HfO2 + 12.5 at.% Al (cation basis), orthorhombic Pbca, antipolar, with 3.12% of O sites empty to balance the dopant charge, +2% biaxial strain relative to the polar phase's (111) plane, lowest-energy orientation for this phase, one Hf28Al4O62 SQS cell by LDA (remark: not checked against measurements) -> shortest edge length of the pseudo-cubic unit cell 4.952 Å, second-longest pseudocubic lattice parameter 5.035 Å, longest cell edge in the pseudocubic setting 5.171 Å
α-cristobalite SiO2(101) slab with 4.9 single Si–OH groups per square nanometer of surface, reaction O-H* + Mg(EtCp)2 → O-Mg(EtCp)* + EtCpH (first ligand exchange), periodic cell with a 1.63 nm² cross section by HSE06-D3(BJ)//r²SCAN+rVV10 (remark: not checked against measurements; a ligand has slipped in that state) -> reactant Ead (negative for exothermic adsorption) -1.09 eV
In-Ga-Zn oxide (amorphous, 1:2:1 metal atomic ratio), Ga atom (bonded to 4 O; 3.40 Å from the defect) (the higher in coupling of 2 such) at an O vacancy (charge +2; the missing O was bonded to 1 In, 1 Ga and 1 Zn; nearest metals Ga at 1.9 Å, Zn at 2.1 Å, In at 3.0 Å, In at 3.1 Å and In at 3.4 Å) by r²SCAN (remark: such values missed their lab check; a learned potential made the glass; the structure isn't a minimum in HSE06; includes a lasting rearrangement of the glass) -> C_Q(⁷¹Ga) 20.4 MHz, asymmetry ηQ of the quadrupole coupling tensor 0.88
bare monoclinic HfO2(-111), one impact of a neutral 50 eV Kr atom, incident along the normal, on a line that passes 0.80 Å from O 1.2 Å below the top and 1.59 Å from Hf 1.2 Å below the top, slab at 0 K, depths below the host's highest atom, negative above it by r²SCAN molecular dynamics (remark: one trajectory, not a mean) -> total kinetic energy of the slab atoms after 35.7 fs 11.10 eV, total kinetic energy of the slab atoms after 42.8 fs 17.25 eV, total kinetic energy of the slab atoms after 141.3 fs 16.86 eV, total kinetic energy of the slab atoms after 263.6 fs 15.41 eV, total kinetic energy of the slab atoms after 372.1 fs 13.68 eV, total kinetic energy of the slab atoms after 492.1 fs 11.48 eV
RuCp2 adsorbed on Ge(100)-(2×1), with one SH and one H on each dimer, and every SH on the same side of the row, coverage 0.78 per nm², intact by r²SCAN+rVV10 -> minimum nonbonded Ru(ads)···H(surf) distance 2.86 Å, largest Ru-C bond length change, adsorbed minus free molecule 0.014 Å
gallium mononitride, Mn on the Ga site adjacent to Cd on the Ga site, charge +1, spin 1, about Cs symmetry, nucleus: Ga with 4 N at 1.92 to 2.02 Å, 3.19 Å from the atom with the most spin, mean of 2 alike by r²SCAN on HSE06 geometries -> nuclear quadrupole coupling constant (NQCC) of gallium-69 22.5 MHz, spin density integrated over the atom's Voronoi cell 0.009 electrons
surface reaction HCl(a) → Cl(a) + H(a) over Si-terminated NiSi2(111) precovered by Cl at 5.2 per nm², simulation cell of 1.15 nm² in the surface plane by r²SCAN+rVV10//rev-vdW-DF2 (remark: the same calculation in rev-vdW-DF2 missed its lab check on clean surfaces' barriers) -> forward activation barrier from the adsorbed reactant 0.37 eV, reverse reaction barrier with respect to separately adsorbed products 1.51 eV, ΔΔE_TS (covered − clean, each vs. gas phase) -0.02 eV
β-gallium sesquioxide, H interstitial adjacent to C on the O site, O site type: 3 × Ga at mean 1.91 Å, spin polarization 1 μB at q = 0 and 0 μB at q = -1 by HISS (remark: one charge is never the lowest (negative U); the host also self-traps holes; from an extrapolated curve; such barriers missed their lab check, and real ones can be far lower) -> classical h⁺ capture barrier (CCD curve crossing, q_initial = -1) 0.84 eV
monoclinic zirconium(IV) oxide (space group P21/c), Sr on the Zr site adjacent to Cl on the O site, charge -2, spin 1/2, on the O site with 3 Zr at a mean 2.09 Å, about C1 symmetry, nucleus: Cl with 2 Zr at 2.45 to 2.49 Å, 2 O at 2.60 to 2.68 Å and 1 Sr at 2.74 Å, part of the defect, 2.49 Å from the atom with the most spin by PBEsol on HSE06 geometries (remark: the isotropic part lacks core polarization; in a test radical the isotropic part was over 25% off the all-electron value) -> ³⁵Cl isotropic hyperfine coupling constant -1.56 MHz, A_aniso(³⁵Cl) (A∥ = A_iso + 2A_aniso) 0.45 MHz
In-Ga-Zn oxide (amorphous, 10:1:1 metal atomic ratio), O atom (bonded to 3 In and 1 Ga at 2.07 to 2.18 Å), quenched sample no. 5, free of defects by LAK on r²SCAN geometries (remark: such values missed their lab check; a learned potential made the glass) -> ¹⁷O quadrupole coupling C_Q (eQV_zz/h) 2.84 MHz
amorphous In-Ga oxide (In:Ga = 1:2), Ga atom (bonded to 4 O; 3.67 Å from the defect) at interstitial H (charge -1; as H on metal; nearest metals Ga at 1.6 Å, In at 2.5 Å, Ga at 2.7 Å, Ga at 2.8 Å and In at 3.5 Å) by r²SCAN (remark: not checked against measurements; a learned potential made the glass; usually not the lowest form at this charge; includes a lasting rearrangement of the glass; without the cell's charged background, about 0.2 eV higher per unit of positive charge; with the core hole its sign may differ) -> Ga 1s BE shift (initial state only) vs. mean Ga BE of the defect-free film -0.05 eV, Ga 1s BE shift (initial state only, same atom, defective minus pristine) -0.04 eV
amorphous SiOₓ with x = 1.5 (modelled as Si44O66), reaction Si-O + H2 → Si-H + H-O of one molecule with one Si-O bond, at the bond with the lowest transition state found by r²SCAN+rVV10 (remark: barely checked against measurements; the glass is a bond-switching model; probably about 0.2 eV too low, to judge by coupled cluster on molecules) -> activation energy relative to the molecule's lowest-energy state next to the bond 1.95 eV